r²SCAN run on BeZnSi2As4 (I-4, No. 82), (100)-oriented surface finished: r2SCAN-calculated energy of nondissociative adsorption of NH3 = -1.28 eV
r²SCAN run on La4CoBi2 (I4/mmm), (001) surface finished: r2SCAN-calculated energy of nondissociative adsorption of NH3 = -0.64 eV